Ti-for-Co substitution at the coincidence-site-lattice interface of CoSi₂(111) (Si-terminated) and Ru(0001), areal solute density 1/0.86 nm⁻², commensurate 7:13 surface cells, θ = 5.2°, ε(Ru) = 2%, 2%
functional: r2SCAN meta-GGA
remark: not checked against measurements; an idealized interface, with no sites tried inside the Ru; the conductor would break within itself first
free-surface segregation energy from its most stable form, off the lattice sites beside an empty Co site, in bulk CoSi2 (negative if bound) (solute on the CoSi2 fracture surface): -0.38 eV